DFT results

- TiPt3 (Cmmm), Zr substituting for Ti, under -0.5% of biaxial strain in the (110) plane, 25% Zr: WC density of electronic states g(E) within roughly 0.4 eV on either side of the Fermi level 0.467 states/eV per atom
- Mn2P2As3BrCl2 (Cm): DFT-PBE density of electronic states g(E) within roughly 0.4 eV on either side of the Fermi level 0.219 states/eV per atom, spin polarisation near the Fermi level 19.66 %, maximum local spin moment 3.903 μ_B
- orthorhombic CoNi$_{3}$Si$_{8}$ (Pmmm): DFT-PBEsol density of electronic states g(E) within roughly 0.4 eV on either side of the Fermi level 0.197 states/eV per atom
- orthorhombic LiBC$_{5}$ (Amm2), neutral B$_{\mathrm{i}}$, 28-atom supercell: DFT-PBE density of electronic states g(E) within roughly 0.4 eV on either side of the Fermi level 0.089 states/eV per atom
- TiSnSe4 (P2/m), Bi substituting for Se (next to 1 Sn and 2 Ti), 1 in 16: DFT-r2SCAN density of electronic states g(E) within roughly 0.4 eV on either side of the Fermi level 0.253 states/eV per atom
- orthorhombic GeC (germanium carbide) (Imm2), neutral V$_{\mathrm{C}}$ (site 1 of 3), 30-atom supercell: DFT-PBE density of electronic states g(E) within roughly 0.4 eV on either side of the Fermi level 0.256 states/eV per atom
- tetragonal BaPtSi$_{3}$ (I4mm), La$_{\mathrm{Ba}}$, on 1 of 5 sublattice sites: DFT-r2SCAN density of electronic states g(E) within roughly 0.4 eV on either side of the Fermi level 0.305 states/eV per atom
- ScTe (P63/mmc): DFT-PBE density of electronic states g(E) within roughly 0.4 eV on either side of the Fermi level 0.641 states/eV per atom
- hexagonal TaVN$_{2}$ (P$\bar{6}$): DFT-PBE density of electronic states g(E) within roughly 0.4 eV on either side of the Fermi level 0.229 states/eV per atom
- In2SeS (P4/mmm): DFT (LDA) density of electronic states g(E) within roughly 0.4 eV on either side of the Fermi level 0.455 states/eV per atom, highest Γ-point phonon frequency of the simulation cell 183.1 1/cm
- cubic Fe (iron) (Fm$\bar{3}$m): DFT-PBE density of electronic states g(E) within roughly 0.4 eV on either side of the Fermi level 1.595 states/eV per atom, spin polarisation near the Fermi level 14.36 %, maximum local spin moment 1.059 μ_B [lab value: Fe (γ, Fm-3m): ordered moment = 0.7 μB (for Fe, neutron diffraction)]
- trigonal Ti$_{3}$CN$_{2}$ (P$\bar{3}$m1), neutral V$_{\mathrm{Ti}}$ (next to 6 N), 24-atom supercell: DFT-PBEsol density of electronic states g(E) within roughly 0.4 eV on either side of the Fermi level 0.250 states/eV per atom
- NbWSe3Te (Pm), Sb substituting for Te (next to 3 W), 1 in 4: PBE+D3(BJ) (remark: doubtful) density of electronic states g(E) within roughly 0.4 eV on either side of the Fermi level 0.546 states/eV per atom
- tetragonal LiCu$_{2}$P$_{2}$ (I4/mmm): LAK density of electronic states g(E) within roughly 0.4 eV on either side of the Fermi level 0.199 states/eV per atom
- ZrMoN2 (P-6m2), C substituting for N, 1 in 18: DFT-PBE density of electronic states g(E) within roughly 0.4 eV on either side of the Fermi level 0.535 states/eV per atom
- PtMoSe3Te (P3m1), neutral Mo vacancy, 24-atom cell: DFT (LDA) density of electronic states g(E) within roughly 0.4 eV on either side of the Fermi level 0.721 states/eV per atom